Simulation summary

Compound	Space group	System	Method	Remark	Density of states within about 0.2 eV of the Fermi level [states/eV per atom]
Cu-In-Sn compound CuInSn	F-43m, cubic	(110) facet, 8.9 Å thin film	HSE	doubtful	0.258